compound, method, remark, adiabatic ionization energy [eV]
gaseous CH3CHNC(N(CH3)2)NHCH(CH3)2, ωB97M-V//ωB97X-D3(BJ), not checked against measurements, 4.59